Computed values

DFT-HSE06 predicts that a Pt interstitial (Pt<sub>i</sub>) in α-quartz silicon dioxide (charge +1, spin 1/2, about C2 symmetry, nucleus: O with 2 Si at 1.67 Å and 1 Pt at 2.05 Å, 2.05 Å from the atom with the most spin, mean of 2 alike) has an isotropic hyperfine parameter a for ¹⁷O of -6.62 MHz, an anisotropic ¹⁷O hyperfine coupling constant b (A∥ = a + 2b) of -2.94 MHz, an oxygen-17 quadrupole coupling constant (QCC) of 5.95 MHz, an EFG asymmetry (V<sub>xx</sub> − V<sub>yy</sub>)/V<sub>zz</sub> of 0.42, a spin-up minus spin-down electron count in the atom's Voronoi cell of 0.019 electrons and an atomic s spin population ρ<sub>s</sub> (PAW sphere) of 0.001 electrons.